formula, space group, system, functional, remark, result
GaAs, F-43m, "C on Ga's site at the As core of the Frank partial of vacancy type, Burgers vector 1/3⟨111⟩, line along ⟨110⟩, fault plane (111), lowest core structure found, one defect per 16.0 Å of line", r2SCAN meta-GGA, -, "dNN(C) at the dislocation core, q = 0 1.93 Å; Löwdin charge on C at the dislocation core in charge state 0 -0.53 e; m_Hirshfeld(C) at the dislocation core, q = 0 0.45 μ_B; lowest-energy site to core center distance (q = 0) 2.1 Å; excess Voronoi cell volume in the defect-free core at its preferred segregation site (charge state 0) 2.6 %"
C on O's site in a stack of amorphous HfO2 between TiN(001) electrodes, -, "2.3 Å from the electrode's outer plane at interface 1, at a site bonded to 2 Hf + 1 Ti, 8.6×10¹³ per cm²", DFT (PBEsol), one site in one model; includes another atom's leaving its site; includes a wider rearrangement of the stack; not checked against measurements, "energy of formation with respect to graphite and isolated O2 molecules, with the Fermi level set by the electrode 4.76 eV"
N vacancy close to the Al0.25Ga0.75N(0001)/Al2O3 interface, -, "1.5 Å into the Al0.25Ga0.75N from interface 1, the Ga face, (0001), of Al0.25Ga0.75N against Al2O3", HISS, one site in one model; a metastable level in HSE06; the defect moves or rebonds away from this site; includes a wider rearrangement of the stack; a lower state of another sort isn't counted; an unsure charge correction; the same calculation in HSE06 missed its lab check, defect transition level (+3/+2) above EV of Al0.25Ga0.75N 2.71 eV
single copper adatom on silver (111) subjected to 1.5% in-plane biaxial compression, -, -, transition-state theory on PBEsol with r2SCAN+rVV10's prefactor, "not checked against measurements; only a scale, as the barrier is under 3 kT", Γ_hop per path in the easiest direction at 100 °C 1.6e+11 s⁻¹; Γ_hop per path in the easiest direction at 250 °C 3.2e+11 s⁻¹; Γ_hop per path in the easiest direction at 400 °C 4.9e+11 s⁻¹